DFT results

## LiRhCdSn [F-43m]
r2SCAN results
bulk elastic modulus: 104 GPa

## Ti3Sb [Cmme]
r2SCAN results
bulk elastic modulus: 117 GPa

## trigonal ZrAl4C4 [P-3m1]
r2SCAN results
bulk elastic modulus: 185 GPa

## rhombohedral Sc4Ti3ReN8 [R-3m]
r2SCAN results
bulk elastic modulus: 266 GPa

## tetragonal TiPt5Al [P4/mmm]
r2SCAN results
bulk elastic modulus: 217 GPa

## triclinic Ga7As3O18 [P-1]
r2SCAN+rVV10 results
bulk elastic modulus: 140 GPa

## tetragonal Ta3Hg [P4/nmm]
r2SCAN results
bulk elastic modulus: 153 GPa

## Ni8IrAl8Si2 [R-3m]
r2SCAN results
bulk elastic modulus: 177 GPa

## tetragonal PrOsSi [P4/nmm]
r2SCAN results
bulk elastic modulus: 78 GPa

## trigonal In2Te [P-3m1]
r2SCAN+rVV10 results
bulk elastic modulus: 32 GPa

## monoclinic Ni2TiSi2O8 [C2/m]
r2SCAN+U results
bulk elastic modulus: 195 GPa

## trigonal KHf2N3 [P-3m1]
r2SCAN results
bulk elastic modulus: 144 GPa

## tetragonal BaLa2ZnSe5 [I4/mcm]
r2SCAN+rVV10 results
bulk elastic modulus: 56 GPa

## CaSc2O [P4/nmm]
r2SCAN results
bulk elastic modulus: 70 GPa

## trigonal Sc8B8N3Cl [P3m1]
r2SCAN results
bulk elastic modulus: 170 GPa

## trigonal Ba2MnPd2 [P-3m1]
r2SCAN results
bulk elastic modulus: 19 GPa

## orthorhombic W2C [Pnnm]
r2SCAN results
bulk elastic modulus: 352 GPa

## monoclinic SiC [P21]
r2SCAN results
bulk elastic modulus: 221 GPa
measured: SiC (3C, F-43m): bulk modulus = 227 GPa (Raman)

## triclinic K2Ca4Si8O21 [P-1]
r2SCAN results
bulk elastic modulus: 72 GPa

## rhombohedral Ca7MnHf6N14 [R-3]
r2SCAN results
bulk elastic modulus: 178 GPa

## triclinic Tl8Al4Si2Te3Se11 [P1]
r2SCAN+rVV10 results
bulk elastic modulus: 18 GPa

## YAlGeO5 [Pbam]
r2SCAN results
bulk elastic modulus: 198 GPa

## orthorhombic MgBe2H6 [Ibam]
r2SCAN results
bulk elastic modulus: 21 GPa

## cubic Sc3Te4 [I-43m]
r2SCAN results
bulk elastic modulus: 45 GPa